Calculated properties

ruthenium metal in P6$_3$/mmc, no. 194, (10-10) cleavage, cleaved between atomic layers spaced 1.56 Å apart / DFT (r2SCAN) (remark: not checked against measurements; r2SCAN probably overstates the clean faces' magnetism) / relaxed work of separation (both faces together, in the 1×1 cell) 6.32 J/m² / rigid work of separation (both faces together, unrelaxed) 6.51 J/m² / peak traction (in rigid separation) 44.2 GPa / opening at the peak traction 0.56 Å / rigid work of separation per broken bond 0.78 eV
gas-phase DEA channel TaCl$_5$(OH$_2$) + e⁻ → TaCl$_5$⁻ + H$_2$O / B2GP-PLYP-D3(BJ)//ωB97X-D3(BJ) (remark: not checked against measurements) / thermochemical threshold energy at 0 K -1.74 eV
polar orthorhombic Hf$_{0.5}$Zr$_{0.5}$O$_2$ (space group 29) with cation-site Y at 6.25% and compensating O vacancies on 1.56% of the O sublattice, (001) film with ε$_{xx}$ = ε$_{yy}$ = -3% in the film plane, one Hf$_{15}$Zr$_{15}$Y$_2$O$_{63}$ SQS supercell, homogeneous reversal, former spacer layers carrying the polarization afterwards and former polar layers acting as spacers / DFT-PBEsol (remark: not checked against measurements) / switching barrier 49.6 meV per formula unit / energy of the reversed state relative to the start, with the dopants left in place 25.6 meV per formula unit / spontaneous polarization (half the charge switched along c) 57.2 μC/cm²
cluster of 6 Mo atoms on a single layer of 1T-PtSe$_2$, most stable cluster geometry obtained, surface reaction not included / HSE06+D3(BJ)//r2SCAN+rVV10 (remark: the same calculation in r2SCAN+rVV10 missed its lab check; a larger cell may hold a lower, longer shape; rests on an intact structure that is metastable against reacting with the surface; the program warned about an electronic state) / binding energy per atom against isolated adatoms (positive if bound) 1.72 eV
the gas-phase reaction MnCp(CO)2(NH3) → MnCp(CO)2 + NH3 / a collision-limit estimate on r2SCAN-D4//PBE0-D3(BJ) (remark: not checked against measurements; a ground state's spin is unsure) / log10 of an upper bound on the high-pressure rate constant in s⁻¹ (200 °C) 6.0 / log10 of an upper bound on the high-pressure rate constant in s⁻¹ (300 °C) 8.3 / log10 of an upper bound on the high-pressure rate constant in s⁻¹ (400 °C) 9.8
HfBr$_4$ on amorphous SiO$_2$ with 4.1 Si-CH$_3$ groups/nm², molecularly adsorbed at 0.69 per nm² / HSE06-D3//r2SCAN+rVV10 (remark: not checked against measurements; one small patch, and a learned potential made the glass) / adsorption energy (negative if bound) -1.11 eV
InGaZnO$_4$ quenched into the amorphous state at 3 K ps⁻¹, O atom (bonded to 2 In, 1 Ga and 1 Zn; 3.92 Å from the defect) at interstitial H (charge +1; as a hydroxyl; nearest metals Ga at 2.3 Å, Zn at 2.4 Å, Zn at 2.5 Å, Ga at 2.6 Å and Zn at 3.2 Å) / DFT (r2SCAN) (remark: such values missed their lab check; a learned potential made the glass; the sign means little, as η is near 1) / quadrupole coupling C_Q of ¹⁷O 2.43 MHz / field-gradient asymmetry η 0.97
electron-impact ion-pair formation from gas-phase RhF$_2$Cl giving RhF$_2$⁺ and Cl⁻ / B2GP-PLYP-D3(BJ)//ωB97X-D3(BJ) (remark: not checked against measurements) / thermochemical threshold energy at 0 K 9.24 eV
H$_3$PO$_4$-promoted Si–N hydrolysis of the silicon nitride model cluster Si(NH$_2$)$_2$(OH)-NH$_2$ in water, associative pathway, 3 additional explicit waters, etchant concentration 1 mol/L / ωB97M-V/C-PCM//B3LYP-D4 (remark: this method missed its lab check; ωB97M-V's Si-N barriers are far below those from measured etch rates) / Gibbs energy barrier at 25 °C (largest rise from the reactants or any minimum reached first) 19.9 kJ/mol / log10 of the Eyring rate per bond in s⁻¹ (25 °C, 1 mol/L of etchant) 9.3
gaseous BH(OH)2, name: dihydroxyborane / binary-encounter-Bethe (BEB) theory on Hartree-Fock orbitals with an ωB97M-V threshold (remark: not checked against measurements) / electron-impact ionization rate coefficient (Maxwellian electrons, kT = 2 eV) 4.7e-17 m³/s / electron-impact ionization rate coefficient (Maxwellian electrons, kT = 3 eV) 5.4e-16 m³/s / electron-impact ionization rate coefficient (Maxwellian electrons, kT = 5 eV) 4.6e-15 m³/s / electron-impact ionization rate coefficient (Maxwellian electrons, kT = 10 eV) 3e-14 m³/s
reaction of TaI$_5$ with CH$_3$OH to form Ta(CH$_3$O)I$_4$ and HI in the gas phase / transition-state theory with Eckart tunneling on ωB97M-V//ωB97X-D3(BJ) (remark: this method missed its lab check on rates) / log10 of the rate constant in cm³ molecule⁻¹ s⁻¹ (100 °C, high-pressure limit) -13.5 / log10 of the rate constant in cm³ molecule⁻¹ s⁻¹ (200 °C, high-pressure limit) -13.6 / log10 of the rate constant in cm³ molecule⁻¹ s⁻¹ (300 °C, high-pressure limit) -13.7 / log10 of the rate constant in cm³ molecule⁻¹ s⁻¹ (400 °C, high-pressure limit) -13.7
wurtzite AlN with zirconium substituted on 6.25% of cation sites and a compensating cation-vacancy concentration of 2.08% of cation sites, (0001) film, +3% biaxial strain, one Al$_{44}$Zr$_3$N$_{48}$ SQS / DFT (r2SCAN) (remark: not checked against measurements) / static permittivity perpendicular to c (at fixed strain) 8.93 / static permittivity along c (at fixed strain) 12.50